Calculated properties

Calculations on Al₄SrBaS₈ [C222] (-2% biaxial strain in the (100) plane) with r2SCAN meta-GGA yield a calculated bandgap of 4.17 eV. With MS0, we obtain for Li₆PO₅I [F4̄3m] a calculated bandgap of 6.30 eV.